Simulation summary

HSE06 at r2SCAN's lattice predicts that an O-for-As substitution in aluminum arsenide (AlAs) (charge -1, Cs symmetry, local vibrational mode: the highest of 8) has a harmonic wavenumber (64-site cell, one k-point) of 589 cm-1.
r2SCAN molecular dynamics predicts that one impact of a neutral 50 eV Ar atom on fluorinated monoclinic HfO2(-111), with 18.3 F per nm², after adding 6.1 HF per nm² (incidence ⊥ surface, H 1.12 Å off the incident axis at depth 2.2 Å, O 0.58 Å off it at depth 2.9 Å, slab T = 0 K, depth from the top host atom (+ below, − above)) (remark: one trajectory, not a mean) has a depth of the projectile (at 0.8 fs) of -3.50 Å, a depth of the projectile (at 5 fs) of -2.85 Å, a depth of the projectile (at 9.2 fs) of -2.20 Å, a depth of the projectile (at 13.4 fs) of -1.55 Å, a depth of the projectile (at 17.6 fs) of -0.90 Å and a depth of the projectile (at 21.8 fs) of -0.25 Å.
optB88-vdW on rev-vdW-DF2 geometries gives an ordered monolayer of the phosphonic acid C11H25O3P (R-PO(OH)2 → RPO3H* + ½ H2, R = undecyl) on bare Ta(110) substrate (molecules packed at 3.72 per nm², 2 to a cell) (remark: this kind of calculation missed its lab check; such changes were mostly too negative; noisy by about 0.05 eV) a change in work function on coating of -2.34 eV.
LDA gives ZrO₂:(Sc,W) in the polar Pca2₁ phase, on 12.5% and 6.25% of cation sites respectively (fully relaxed Zr₂₆Sc₄W₂O₆₄ supercell, one special quasi-random structure) (remark: not checked against measurements) a lattice constant a of 5.201 Å, a lattice constant b of 4.993 Å and a lattice constant c of 5.015 Å.
DD-r2SCAN gives an O vacancy adjacent to a Mg-for-Sc substitution in cubic scandium oxide in #206 (ground-state configuration in each charge state) (remark: the supercell may bias an open shell's anisotropy; not checked against measurements) a slope of the formation energy with tensile biaxial strain in the (001) plane (charge 0, minimum over orientations) of 13 meV/%, a slope of the formation energy with tensile biaxial strain in the (001) plane (charge 0, maximum over orientations) of 29 meV/%, a slope of the formation energy with tensile strain under uniaxial stress along [110] (charge 0, minimum over orientations) of -8 meV/% and a slope of the formation energy with tensile strain under uniaxial stress along [110] (charge 0, maximum over orientations) of 24 meV/%.
HSE predicts that a Rh-for-Ga substitution in gallium nitride (GaN) (+1 charge state, S = 1/2, symmetry close to C1) has a net spin on all the Ga atoms of 0.04 electrons, a net spin on all the N atoms of 0.39 electrons and a net spin on all the Rh atoms of 0.57 electrons.
LAK on r2SCAN geometries gives an O atom (bonded to 3 Ga; 2.69 Å from the defect) at an O vacancy holding two H (charge 0; as two H on metals; the missing O was bonded to 3 Ga; nearest metals Ga at 1.6 Å, Ga at 2.0 Å, Ga at 2.1 Å, Ga at 3.0 Å and Ga at 3.6 Å) in amorphous Ga2O3 (remark: such values missed their lab check; a learned potential made the glass) a quadrupole coupling C_Q of ¹⁷O of 4.39 MHz.
LAK on r2SCAN geometries gives an In atom (bonded to 5 O; 3.01 Å from the defect) at interstitial H (charge -1; as H on metal; nearest metals In at 1.9 Å, In at 2.0 Å, In at 3.0 Å, Zn at 3.5 Å and Zn at 3.6 Å) in amorphous In-Ga-Zn oxide (In:Ga:Zn = 2:1:3) (remark: such values missed their lab check, which had only other elements; a learned potential made the glass; usually not the lowest form at this charge; includes a lasting rearrangement of the glass; the sign means little, as η is near 1) a quadrupole coupling C_Q of ¹¹⁵In of -196 MHz.